Calculated properties

monoclinic hafnium oxide, Zr_Hf-Cuᵢ pair / HSE / net spin moment at charge +3: 0 Bohr magnetons / net spin moment at charge +2: 1 Bohr magnetons / net spin moment at charge +1: 0 Bohr magnetons / net spin moment at charge -1: 0 Bohr magnetons